First-principles data

At the HSE level, the (100) surface of AuIn8 in I4/mmm (14.7 Å film) shows a computed energy gap of 0.00 eV.
At the HSE level, a neutral S antisite on the Ge site (S_Ge) (site 4 of 8) in monoclinic Ge8SSe3Te4 in No. 6 (32-atom supercell, referenced to the pure elements) (remark: doubtful: it includes the strain energy of another functional's geometry) shows an E_f of 1.04 eV.
At the HSE level, rhombohedral Al4PdSi(11-20) surface in No. 166 (8.5 Å thick) shows a work function Φ of 4.45 eV.
At the MVS level, a (100) film of LuAu3 (about 7 Å thick, with Ag for the outermost Au) shows a density of electronic states g(E) within roughly 0.2 eV on either side of the Fermi level of 0.365 states/eV per atom.
According to r2SCAN+SOC, orthorhombic AuPSr(100) surface in No. 71 (8.6 Å thick) has an ionization potential (IP) of 3.64 eV.
At the HSE level, rock-salt gallium(III) nitride(110) surface (13.4 Å thick) shows an EA of 4.21 eV. When GaN (wurtzite, P63mc) is measured, the electron affinity is 4.2 eV.
At the rev-vdW-DF2 level, Ge incorporated on the Pt sublattice (Ge_Pt) (next to 11 Pt and 1 Ti) in tetragonal Pt8Ti in No. 139 (2.5% Ge doping) shows a density of electronic states g(E) within roughly 0.4 eV on either side of the Fermi level of 0.805 states/eV per atom.
According to r²SCAN, As incorporated on the Sb sublattice (As_Sb) in double perovskite Ca2O6SbSc (1 of 4 replaced) has a substitution energy of 1.08 eV.
At the r²SCAN level, a neutral P antisite on the As site (P_As) in tetragonal AsCs2PSr2 in No. 99 (supercell of 24 atoms) shows a computed max. energy gap near EF of 1.555 eV and a computed gap between the highest occupied and lowest unoccupied levels of 1.555 eV.
At the SOGGA level, Ni substituting for Au in MnAuZn6 in P4/mmm (1 in 4) shows a density of electronic states g(E) within roughly 0.4 eV on either side of the Fermi level of 0.350 states/eV per atom, a spin polarisation near the Fermi level of -20.61 %, a total spin moment ms of the cell of 12.95 Bohr magnetons and a maximum site-projected spin moment of 3.162 Bohr magnetons.
At the r2SCAN+SOC level, a neutral Mo interstitial in MoReS3Te in Pm (24-atom cell) shows a density of electronic states g(E) within roughly 0.4 eV on either side of the Fermi level of 0.472 states/eV per atom.
According to MACE-MPA-0 (machine-learned potential), Ba2CdBi2 in Cmc21 has an arithmetic mean of the Voigt and Reuss shear moduli of 10.06 GPa, an E_VRH of 26.24 GPa, a Poisson's ratio νH in the Hill approximation of 0.305, a longitudinal sound speed in the polycrystalline material of 2.342 km/s, a polycrystalline shear wave velocity of 1.242 km/s and an elastic Debye temperature θD of 119.8 K.